First-principles data

HSEsol predicts that BaCu2Ga2 (I4/mmm) has a computed band gap of 0.00 eV. revTPSS gives InAl2SbAs2 (Cm) a harmonic average of the effective mass of holes over crystal directions of 0.168 m₀. rVV10 gives TaNbO2Br4I2 (Cm) a V/N of 28.0 Å³/atom. N12-SX gives ScYIr4 (#216) an average DOS within approximately ±0.2 eV of the Fermi level of 0.528 states/eV per atom.